Simulation summary

Q: What does r2SCAN meta-GGA give for Al₃Ga₂N₃As₂ in No. 5 (remark: doubtful)?
A: The effective mass of electrons is 0.16 m_e.

Q: What does HISS give for the (100) Ru₂CoAl₃ surface in No. 129 (thickness t = 8.3 Å)?
A: The vacuum work function is 4.86 eV.

Task: estimate the PBEsol+DMFT result for Fe₂CoSi in No. 139.
Answer: long-time d-shell moment in the paramagnet (maximum over sites) 1.006 μ_B, largest instantaneous d-electron local moment 1.871 μ_B and mass enhancement m*/m 2.590

Q: What does rev-vdW-DF2 give for SiSbTe₃ in No. 148?
A: The strong-absorption onset (α = 10 μm⁻¹) is 1.201 eV, the R at 589 nm is 53.71 %, the real refractive index (589 nm) is 4.932, the extinction coefficient k at 589 nm is 2.726, the real refractive index (193 nm) is 1.093 and the extinction coefficient k at 193 nm is 1.979.

Task: estimate the HSE06 hybrid DFT result for Cu₈GaSiGe in No. 44.
Answer: mean atomic volume 13.0 Å3/atom

Task: estimate the r2SCAN+SOC result for ScRh₄Ga₃ in No. 47.
Answer: D(E) averaged from about 0.4 eV below to about 0.4 eV above EF 0.288 states/eV per atom

Task: estimate the r2SCAN meta-GGA result for the (100) MnFe₃PtNi₃ surface in No. 44 (thickness t = 8.9 Å).
Answer: average nearest-neighbor distance ⟨dNN⟩ 2.470 angstrom, extent of the slab's atomic coordinates along the surface normal 7.952 angstrom and minimum atomic pair distance r_min 2.377 angstrom

Q: What does HSE06 hybrid DFT give for Ag substituting for Mg in Mg2PdBi in P4/mmm (1 in 16)?
A: The energy of substitution is 0.60 eV.

Q: What does HSE12+SOC give for a thin (110)-oriented layer of ZrRhCuIn (t ≈ 9 Å, outermost Cu atoms replaced with Au)?
A: The vacuum work function is 4.17 eV.

Q: What does HSE06 hybrid DFT give for the (10-10) Cu₃Sn₂Bi surface in No. 194 (thickness t = 10.9 Å) (remark: doubtful: it includes the strain energy of another functional's geometry)?
A: The surface energy γ is 0.59 J/m².

Q: What does r2SCAN meta-GGA give for the (10-10) surface of Ca3Zn2Ga in P-3m1 (13.3 Å film)?
A: The vacuum work function is 3.12 eV.

Q: What does DFT (PBEsol) give for Ba₄GaGe₇ in No. 187?
A: The computed band gap is 0.00 eV.